Compound	System	Functional	Remark	Result
bare Cu(111) slab	reaction Ru(EtCp)2 → C14H17Ru* + H* (by C-H scission; Ru(EtCp)2 = bis(ethylcyclopentadienyl)ruthenium) at a full inhibitor layer of octylphosphonic acid (bound by OctPO3H2 → PC8H18O3* + ½ H2; 5.4 per nm²), less one molecule per cell,, 1.48 nm² surface unit cell, gas-phase pressure of 10 Pa	transition-state theory on r2SCAN+rVV10	not checked against measurements; from a constrained structure, not a true saddle; the final products' energy is unknown; the inhibitors move aside, over an unknown barrier; the reference layer relaxed to a lower form; with estimated vibrations	log10 of the site-normalised net rate (s⁻¹) at 150 °C, parallel reactions not considered -35.6; log10 of the site-normalised net rate (s⁻¹) at 250 °C, parallel reactions not considered -28.9; log10 of the site-normalised net rate (s⁻¹) at 350 °C, parallel reactions not considered -24.3
monoclinic HfO2(001) (aminated, bridging NH2: 3.8 nm⁻², bridging OH: 3.8 nm⁻²)	reaction [C6H6N]* + HfCl4 → Cl* + [C6H6N]HfCl3 at a full inhibitor layer of aniline (bound by aniline + NH2* → C6H6N* + NH3; 3.8 per nm²), 1.06 nm² surface unit cell, gas-phase pressure of 10 Pa	transition-state theory on HSE06-D3(BJ)//r2SCAN+rVV10	not checked against measurements; in the adsorbed product the ligand only bridges to the surface; no saddle was found; the products lie above the transition state; the slab has a lower form; with estimated vibrations	log10 of the site-normalised net rate (s⁻¹) at 150 °C, parallel reactions not considered -7.8; log10 of the site-normalised net rate (s⁻¹) at 250 °C, parallel reactions not considered -5.9; log10 of the site-normalised net rate (s⁻¹) at 350 °C, parallel reactions not considered -4.1
bare Ru(0001)	reaction Ru(cymene)(chd) → C16H21Ru* + H* (by C-H scission; Ru(cymene)(chd) = (1,3-cyclohexadiene)(p-cymene)ruthenium) at a full inhibitor layer of bis(dimethylamino)dimethylsilane (bound by SiMe2(NMe2)2 → SiC6H17N2* + ½ H2; 1.9 per nm²), less one molecule per cell,, 1.57 nm² cell, gas at 10 Pa	transition-state theory on optB88-vdW//r2SCAN+rVV10	not checked against measurements; a spectator ligand has slipped on or left its metal; assumes that the H is carried off; from a constrained structure, not a true saddle; the top may be a constrained point on the way into the layer; with estimated vibrations	log10 of the site-normalised net rate (s⁻¹) at 150 °C, parallel reactions not considered -0.5; log10 of the site-normalised net rate (s⁻¹) at 250 °C, parallel reactions not considered 1.3; log10 of the site-normalised net rate (s⁻¹) at 350 °C, parallel reactions not considered 0.7
bare TaN(100) (cubic, distorted)	reaction [C5H4N]* + HfCl4 → Cl* + [C5H4N]HfCl3* at a full inhibitor layer of pyridine (bound by pyridine → C5H4N* + ½ H2; 5.2 per nm²), 1.54 nm² surface unit cell, gas-phase pressure of 10 Pa	transition-state theory on optB88-vdW//r2SCAN+rVV10	not checked against measurements; from a constrained structure, not a true saddle; its electronic state is in doubt; the final products' energy is unknown; the ideal slab's distortion is peculiar to this cell; the reference layer relaxed to a lower form; with estimated vibrations	log10 of the site-normalised net rate (s⁻¹) at 150 °C, parallel reactions not considered -46.4; log10 of the site-normalised net rate (s⁻¹) at 250 °C, parallel reactions not considered -37.7; log10 of the site-normalised net rate (s⁻¹) at 350 °C, parallel reactions not considered -31.8
bare W(110)	reaction AlEt3 → C6H14Al* + H* (by C-H scission; AlEt3 = triethylaluminium) at a full inhibitor layer of butanethiol (bound by BuSH → C4H9S* + ½ H2; 6.1 per nm²), less one molecule per cell,, 1.48 nm² cell, gas at 10 Pa	transition-state theory on rev-vdW-DF2//r2SCAN+rVV10	not checked against measurements; assumes that the H is carried off; from a constrained structure, not a true saddle; its electronic state is in doubt; the inhibitors move aside, over an unknown barrier; the reference layer relaxed to a lower form; the top may be a constrained point on the way into the layer; with estimated vibrations	log10 of the site-normalised net rate (s⁻¹) at 150 °C, parallel reactions not considered -13.0; log10 of the site-normalised net rate (s⁻¹) at 250 °C, parallel reactions not considered -11.1; log10 of the site-normalised net rate (s⁻¹) at 350 °C, parallel reactions not considered -9.9
amorphous SiO2 with 4.1 OH per 100 Å² of surface	reaction O-[C3H9Si]* + Co(iPr-amd)2 → O-Co(iPr-amd)* + [C3H9Si]iPr-amd (Co(iPr-amd)2 = bis(N,N'-diisopropylacetamidinato)cobalt) at a full inhibitor layer of (dimethylamino)trimethylsilane (bound by SiMe3(NMe2) + H* → SiC3H9* + C2H7N; 2.8 per nm²), 1.45 nm² surface unit cell, gas-phase pressure of 10 Pa	transition-state theory on ωB97M-V//r2SCAN+rVV10	not checked against measurements; a higher saddle may lie on the way; from a constrained structure, not a true saddle; its electronic state is in doubt; one patch of a glass that a learned potential made; the slab has a lower form; with estimated vibrations	log10 of the site-normalised net rate (s⁻¹) at 150 °C, parallel reactions not considered -27.6; log10 of the site-normalised net rate (s⁻¹) at 250 °C, parallel reactions not considered -23.8; log10 of the site-normalised net rate (s⁻¹) at 350 °C, parallel reactions not considered -21.3
hydroxylated (0001) face of hexagonal La2O3 at an areal OH density of 10.0 nm⁻²	reaction O-H* + HfCl4 → O-HfCl3* + HCl at a full inhibitor layer of butanethiol (bound by BuSH + OH* → C4H9S* + H2O; 5.8 per nm²), 1.20 nm² surface unit cell, gas-phase pressure of 10 Pa	transition-state theory on rev-vdW-DF2//r2SCAN+rVV10	not checked against measurements; a higher saddle may lie on the way; from a constrained structure, not a true saddle; other bonds change too; the slab has a lower form; the surface has many forms, and lower ones may exist; with estimated vibrations	log10 of the site-normalised net rate (s⁻¹) at 150 °C, parallel reactions not considered -24.6; log10 of the site-normalised net rate (s⁻¹) at 250 °C, parallel reactions not considered -20.0; log10 of the site-normalised net rate (s⁻¹) at 350 °C, parallel reactions not considered -16.8
GaN(0001) slab in which three of every four top gallium atoms carry OH and the fourth carries H2O	reaction MoCl5 → MoCl5* (in which the surface's O-H bond parts), 1.05 nm² surface unit cell, gas-phase pressure of 10 Pa	transition-state theory on r2SCAN+rVV10	this method missed its lab check on sticking probabilities; a lower, reacted state exists; from a constrained structure, not a true saddle; includes a surface proton's move; the polar slab has an unscreened field; the product can fall back, so it assumes a further step that takes 1 s; the slab has a lower form; with estimated vibrations	log10 of the site-normalised net rate (s⁻¹) at 150 °C, parallel reactions not considered -5.0; log10 of the site-normalised net rate (s⁻¹) at 250 °C, parallel reactions not considered -4.1; log10 of the site-normalised net rate (s⁻¹) at 350 °C, parallel reactions not considered -4.0; log10 of the site-normalised net rate (s⁻¹) at 450 °C, parallel reactions not considered -5.5
bare Mo(110) slab	reaction Si(OH)(OtBu)3 → Si(OH)(OtBu)2* + OtBu* (Si(OH)(OtBu)3 = tris(tert-butoxy)(hydroxy)silane) at a full inhibitor layer of butanethiol (bound by BuSH → C4H9S* + ½ H2; 5.9 per nm²), 1.54 nm² surface unit cell, gas-phase pressure of 10 Pa	transition-state theory on rev-vdW-DF2//r2SCAN+rVV10	not checked against measurements; a structure isn't fully relaxed; a surface atom is drawn up, over an unknown barrier; from a constrained structure, not a true saddle; the final products' energy is unknown; with estimated vibrations	log10 of the site-normalised net rate (s⁻¹) at 150 °C, parallel reactions not considered -120.5; log10 of the site-normalised net rate (s⁻¹) at 250 °C, parallel reactions not considered -98.2; log10 of the site-normalised net rate (s⁻¹) at 350 °C, parallel reactions not considered -83.1
Si0.5Ge0.5(100) with Si–Ge dimers each carrying OH on the Si and H on the Ge, the OH alternating sides along the row	reaction MoO2Cl2 → MoOCl2(H)* + O* (in which the surface's Si-Ge bond parts, with what it took from the surface in brackets, with further changes of bonds), 1.22 nm² surface unit cell, gas-phase pressure of 10 Pa	transition-state theory on HSE06-D3(BJ)//r2SCAN+rVV10	r2SCAN+rVV10 missed its lab check on sticking probabilities; a lower, reacted state exists; one random arrangement of the alloy; other bonds change too; the product can fall back, so it assumes a further step that takes 1 s; with estimated vibrations	log10 of the site-normalised net rate (s⁻¹) at 150 °C, parallel reactions not considered -2.4; log10 of the site-normalised net rate (s⁻¹) at 250 °C, parallel reactions not considered -2.3; log10 of the site-normalised net rate (s⁻¹) at 350 °C, parallel reactions not considered -2.1; log10 of the site-normalised net rate (s⁻¹) at 450 °C, parallel reactions not considered -2.0
β-Si3N4(0001) with 6.0 Si-H/nm² and 6.0 NH/nm²	reaction Si-H* + Hf(NMe2)4 → Si-NMe2* + HfH(NMe2)3 (Hf(NMe2)4 = tetrakis(dimethylamido)hafnium), 1.50 nm² surface unit cell, gas-phase pressure of 10 Pa	transition-state theory on r2SCAN+rVV10	this method missed its lab check on sticking probabilities; with estimated vibrations	log10 of the site-normalised net rate (s⁻¹) at 150 °C, parallel reactions not considered -13.9; log10 of the site-normalised net rate (s⁻¹) at 250 °C, parallel reactions not considered -12.6; log10 of the site-normalised net rate (s⁻¹) at 350 °C, parallel reactions not considered -11.7; log10 of the site-normalised net rate (s⁻¹) at 450 °C, parallel reactions not considered -11.0
a-MoO3 surface (4.1 OH nm⁻²) representing the native oxide of molybdenum	reaction Ru(tmm)(CO)3 → Ru(tmm)(CO)2* + CO (Ru(tmm)(CO)3 = tricarbonyl(trimethylenemethane)ruthenium), 1.46 nm² surface unit cell, gas-phase pressure of 10 Pa	transition-state theory on optB88-vdW//r2SCAN+rVV10	r2SCAN+rVV10 missed its lab check on sticking probabilities; an approximate top, which may be no true saddle; its electronic state is in doubt; one patch of a glass that a learned potential made	log10 of the site-normalised net rate (s⁻¹) at 150 °C, parallel reactions not considered -6.1; log10 of the site-normalised net rate (s⁻¹) at 250 °C, parallel reactions not considered -4.9; log10 of the site-normalised net rate (s⁻¹) at 350 °C, parallel reactions not considered -4.0; log10 of the site-normalised net rate (s⁻¹) at 450 °C, parallel reactions not considered -3.4